Computed values

Calculations on the reaction Si-O + NH3 → Si-NH2 + H-O of one molecule with one Si-O bond in SiO2 with an amorphous structure (at one 1.63 Å bond picked as typical, with the attacked Si bonded to 4 O, and the leaving O to 2 Si at an angle of 125° to the bond) with r2SCAN on r2SCAN+rVV10 geometries (remark: barely checked against measurements; a learned potential made the glass; probably about 0.2 eV too low, to judge by coupled cluster on molecules) yield an E_TS (vs. free gas + empty glass) of 2.02 eV and an energy barrier relative to the most stable pre-reaction complex at the bond of 2.09 eV.